DFT results

Calculations on orthorhombic Ge3Si2C (space group Imm2) with PW91 yield an electronic DOS in a window of about ±0.2 eV centered on the Fermi energy of 0.050 states/eV per atom.